Computed values

Compound; Case; Theory; Remark; Bader partial charge on the reacting Si atom in the transition-state structure [e]; Bader partial charge on the reacting Mo atom in the transition-state structure [e]
a-SiO2 in the dried state (surface concentration of free OH: 1.4/nm²) with Si sites that are strained and exposed; "reaction MoO2Cl2 → MoO2Cl2* (in which the surface's O-Si bond parts) at a full inhibitor layer of aniline (bound by aniline → C6H6N* + H*; 1.4 per nm²), cell footprint 1.45 nm²"; r2SCAN+rVV10; "one patch of a glass that a learned potential made; the slab has a lower form"; 3.32; 2.56